Calculated properties

Within RPBE, Sn at the Σ5 symmetric tilt grain boundary with [001] tilt axis and (310) GB plane in bcc W (one solute atom per 0.79 nm²) (remark: the same calculation in r2SCAN missed its lab check) is found to have a solute binding energy at the most stable site relative to a substitutional site in bulk W, negative if bound of -1.02 eV.